aminated m-HfO2(001) (3.8 μ-NH2 nm⁻², 3.8 μ-OH nm⁻²), surface Hf atom (bonded to 6 O, and to O of the adsorbate; 1.6 Å below the adsorbate-free surface's top heavy atom) beside reacted acetylacetone (enol) (split into C5H7O2 (on Hf) and H (on N)), 0.95 nm⁻² coverage / r2SCAN ΔSCF on r2SCAN+rVV10 geometries (remark: its lab check passed, but had no case like this; the surface is metastable, as it has a lower form; its calibration, in a metal, may not carry over; other products may be lower; less sure for a transition metal in a compound) / Hf 4f7/2 BE (vs. E_vac of the adsorbate-free surface, one-point calibration to experiment) 20.88 eV